Simulation summary

LAK run on MgNi6P4 in P-6m2 finished: density of states within about 0.4 eV of the Fermi level = 0.474 states/eV per atom